Computed values

| Crystal | System | Theory | Remark | E_seg^FS (substitutional site in bulk Al → most stable site on either fracture surface, negative = bound) [eV] |
|---|---|---|---|---|
| Ti at the Σ19 (331) symmetric tilt boundary about the [1-10] axis in fcc Al | Γ = 1/0.87 atoms/nm² | r²SCAN | not checked against measurements; may depend on the cell's size | -0.13 |